Simulation summary

Compound, Symmetry, System, Functional, Remark, Step energy per repeat unit along the edge [meV], Step energy per unit length [meV/Å]
Ni, Fm-3m, "A step (close-packed, with a square microfacet) on the (111) surface, unreconstructed, one layer high, from the vicinal (223) surface with terraces 9.9 Å wide", LDA on rescaled PBEsol geometries, the same calculation in r2SCAN+rVV10 missed its lab check, 469, 193.5
Rh, Fm-3m, "step along [1-12] on the (110) surface, unreconstructed, one layer high, from the vicinal (5 3 -1) surface with terraces 4.4 Å wide", RPBE on rescaled PBEsol geometries, the same calculation in r2SCAN+rVV10 missed its lab check, 262, 55.5